Calculated properties

Crystal  Space group  Theory  Remark  Enthalpy of mixing ΔH_mix from the Amm2 end members FeCoNi₄ and FeCoAu₄ [meV/atom]
FeCoNiAu3  Pm  EAM (force field)  doubtful: it relaxed to a cell whose proportions differ from the given one's by over 8%  -18.12